Calculated properties

hafnium zirconium titanium oxide (Hf2ZrTiO8) [Pmm2], +3% uniaxial deformation along [100] by PET-OMAD-S (machine-learned potential) => atomic volume 13.4 Å³ per atom
Ga3In3Sb2As4 [Pm] by vdW-DF => atomic volume 31.0 Å³ per atom
In3GaSb4 [Amm2], at 6 GPa by DFT-PBE => atomic volume 31.0 Å³ per atom
MoAsF [R3m], +0.75% uniaxial strain along [1-100] by PBE+D3(BJ) => atomic volume 16.0 Å³ per atom
Nb6CP5 [P2/m], P = 3 GPa by DFT-PBEsol => atomic volume 14.9 Å³ per atom
ScFe3Mn3Sn6 [P6mm] by SevenNet-0 (machine-learned potential) => atomic volume 17.5 Å³ per atom
Nb2AsP [Imm2] by PET-OMat-S (machine-learned potential) => atomic volume 17.0 Å³ per atom
Mg-Li compound MgLi2 [Fd-3m] by MEAM (force field) => atomic volume 20.6 Å³ per atom
Ga2In3P3As2 [R3m], P = 2 GPa by DFT-PBE => atomic volume 24.8 Å³ per atom
GeSi9 [I-4m2], +1.6% uniaxial deformation along [100] by DFT-PBEsol => atomic volume 20.5 Å³ per atom
copper manganese titanium sulfide (Cu2MnTiS4) [I-42m] by MACE-MPA-0 (machine-learned potential) (remark: not the ground state) => atomic volume 19.6 Å³ per atom
Ga5AsSb4 [R3m], (10-10) biaxial strain, ε = +2% by PET-MAD-S 1.6 (machine-learned potential) => atomic volume 28.5 Å³ per atom
Sc5BN6 [P3m1] by DFT-PBEsol => atomic volume 12.9 Å³ per atom
V6PN2 [P312] by PET-OMAD-S (machine-learned potential) => atomic volume 11.5 Å³ per atom
sodium manganese vanadium fluoride (Na2MnVF7) [Imma] by PBE+U => atomic volume 14.2 Å³ per atom
CsLuS2 [P63/mmc] by PW91 => atomic volume 27.8 Å³ per atom
tungsten molybdenum sulfide (WMoS4) [P-6m2], (0001) biaxial strain, ε = -1% by PBE+D3(BJ) => atomic volume 17.0 Å³ per atom
MgCaBaTeO6 [F-43m] by DFT-PBE => atomic volume 13.1 Å³ per atom
cadmium mercury sulfide (CdHgS2) [P3m1], +2% uniaxial deformation along [0001] by PET-MAD-S 1.6 (machine-learned potential) => atomic volume 25.9 Å³ per atom
Ti-Nb-Ru compound TiNbRu2 [Pmma], (001) biaxial strain, ε = +1% by PET-OMAD-S (machine-learned potential) => atomic volume 14.9 Å³ per atom
barium calcium titanium oxide (BaCaTi2O6) [P4/mmm], +0.75% uniaxial deformation along [100] by DFT-PBEsol => atomic volume 12.0 Å³ per atom
SnSi5C4Ge2 [Cm] by DFT-r2SCAN => atomic volume 14.4 Å³ per atom
magnesium zinc sulfide (Mg3ZnS4) [P4/mmm] by DFT (LDA) => atomic volume 16.5 Å³ per atom
PbSi3C4 [P3m1] by GFN1-xTB (tight binding) => atomic volume 12.6 Å³ per atom